Simulation summary

RPBE-D3//r²SCAN+rVV10 gives atomic H adsorbed on a free monolayer of MoS2, with one top S in 16 missing (coverage 0.72 per nm²) (remark: not checked against measurements) an electronic adsorption energy ΔE_ads, exothermic negative of -2.51 eV and a ΔE_ads relative to ½ H2(g) of -0.23 eV. ωB97X-D3(BJ) predicts that gaseous GaMe3(NMe3)⁺ (doublet, cation of: trimethyl(trimethylamine)gallium) has a maximum C-Ga-N angle of 109 deg. r²SCAN-D4//ωB97X-D3(BJ) gives the gas-phase dissociative electron attachment e⁻ + ZrMe(OMe) → Zr(OMe) + CH3⁻ (remark: not checked against measurements; a ground state's spin is unsure) a thermochemical onset at 0 K of 2.99 eV. r²SCAN+rVV10 predicts that wurtzite AlN with 25% Y on the cation sublattice, the Y atoms filling neighboring basal planes in turn (stress-free, Al36Y12N48 cell) has a ρ of 3.879 g/cm3.